Computed values

| Compound | Theory | Remark | Energy barrier for the surface reaction from the adsorbed initial state [eV] |
|---|---|---|---|
| the reaction CHCH2CH2C* → CCH2CH2C* + H* on Ir(111) | r2SCAN+rVV10//rev-vdW-DF2 | the same calculation in rev-vdW-DF2 missed its lab check; the saddle has no imaginary mode on a rigid slab; the top lies below the separated reactants or products | -0.04 |